DFT results

Ag2Te4ZnZr (I-4, no. 82)
functional: HSE06
average volume per atom: 32.6 Å³ per atom

BiSb3Te6 (Cm, no. 8)
functional: rVV10
a: 22.57 Å
cell length b: 4.381 Å
cell parameter along the c axis: 7.597 Å
mass per unit volume: 6.290 g cm⁻³
average nearest-neighbour interatomic distance: 3.080 Å
conventional unit-cell parameter β: 109.6 degrees